Computed values

Ag₄GaIn₂ (P3m1) by r²SCAN → formation energy 0.03 eV/atom
AlTa4S8 (P63/mmc) by r²SCAN → formation energy -1.26 eV/atom